Compound	System	Method	Remark	Result
Si(111) with a monolayer of H (one on each outermost Si atom)	etch step (*Si)3Si• + ClF3(g) → (*Si)3SiF + ClF2(g) (the dangling bond taking F from ClF3), 1.15 nm² cell	r2SCAN+rVV10	its k-points omit Γ, so the gap may be too wide	highest occupied level of the slab relative to the vacuum level before reaction -5.06 eV; vacuum-aligned LUMO level of the starting slab -3.96 eV
α-quartz SiO2(0001) with 9.7 geminal silanols per nm², after adsorbing 0.7 HF per nm²	1.44 nm² cell	HSE06//r2SCAN+rVV10	-	Ev of the slab relative to E_vac -9.00 eV; lowest empty electronic level of the slab, measured from vacuum -1.40 eV
Cl-terminated Ge(100)-(2×1) (one Cl per dimer atom)	etch step (*Ge)2(*GeCl)GeCl + HF(g) → (*Ge)2GeClF + *GeHCl (HF breaking the Ge-Ge dimer bond), 1.28 nm² cell	r2SCAN+rVV10	its k-points omit Γ, so the gap may be too wide	highest occupied level of the slab relative to the vacuum level before reaction -6.41 eV; vacuum-aligned LUMO level of the starting slab -5.10 eV
NH2/NH-terminated a-Si3N4 (4.3 NH2 nm⁻², 4.3 NH nm⁻²)	etch step (*N)3Si(NH2) + HF(g) → (*N)2SiF(NH2) + *NH (HF breaking the Si-N back bond, with a neighbouring group of the surface as the proton's relay), at the Si that starts bonded to N at 1.73, N at 1.73, N at 1.79 and N at 1.79 Å, whose 1.79 Å bond breaks, 1.16 nm² cell	r2SCAN+rVV10	one patch of a glass that a learned potential made; one site of one small amorphous model; the surface is metastable, as it has a lower form	highest occupied level of the slab relative to the vacuum level before reaction -4.52 eV; vacuum-aligned LUMO level of the starting slab -0.78 eV
a-HfO2 slab with 6.7 surface OH per nm²	inhibitor layer of acetic acid (bound by AcOH + OH* → C2H3O2* + H2O), 1.19 nm² cell, 0.8 molecules per nm²	r2SCAN+rVV10	one patch of a glass that a learned potential made	slab highest occupied molecular orbital (HOMO) energy, E − E_vac -5.73 eV; energy of the slab's lowest empty electronic level with the vacuum level at zero -1.41 eV